[LDA] C8H6Se2 in P21/c, at 3 GPa (remark: doubtful): electron effective mass = 1.41 m_0
[r2SCAN+SOC] Ga5Sb2AsSe3 in Pmm2 (remark: doubtful: it includes the strain energy of another functional's geometry): formation energy = -0.45 eV/atom
[rev-vdW-DF2] Pb2SnS3 (lead tin sulfide) in Amm2, -1.5% uniaxial strain parallel to [001]: strain energy = 1.101 meV/atom, uniaxial stress σ (positive in tension) = -0.877 GPa
[PBEsol] LiCdPS4 in I-4: volume = 22.8 Å³ per atom
[LMBJ] BaNa2GeSSe3 in Cm, +2% (001) biaxial strain, out-of-plane dimension fixed: electron effective mass = 0.65 m_0
[PBEsol+DMFT] Mo2P (molybdenum phosphide) in I4/mcm: largest screened d-shell local moment in the paramagnetic phase = 0.098 μB, largest instantaneous d-electron local moment = 1.758 μB, quasiparticle mass renormalisation = 1.127
[HSE06] La4In5O13 in Pbam: calculated band gap E_g = 0.00 eV
[PET-MAD-S 1.6 (machine-learned potential)] Mg4Sn2STe5 in P3m1: volume = 27.0 Å³ per atom